single-silanol-terminated (101) surface of α-cristobalite SiO2 with a hydroxyl density of 4.9 nm⁻², etch step (*O)SiF3 + CH3F(g) → *OCH3 + SiF4(g) (CH3F breaking the last Si-O back bond; once the site has reacted with 2 HF), 1.63 nm² cell | r2SCAN+rVV10 | bond length d_O–C in the product for the bond formed in the reaction: 1.44 Å